Formula  System  Method  Remark  Transition-state interatomic distance of the H–Si bond made in the reaction [Å]  Transition-state interatomic distance of the B–Si bond made in the reaction [Å]  TS bond length of the B–H bond that is cleaved [Å]  Lower bound on the TS imaginary frequency [cm^-1]
otherwise clean Si(001)-2x1 strained in plane by −1.5%  reaction BH2* → BH* + H* (decomposition of an adsorbed fragment; the group's H moves to a surface Si atom that is three or more bonds from its site, and its B atom bonds to a surface Si atom that is two bonds from its site) at the two atoms of one dimer (Si-BH2 and Si-H), cell cross-section 2.29 nm² parallel to the surface  r2SCAN+rVV10  the surface rearranged as it relaxed  1.66  3.60  1.91  761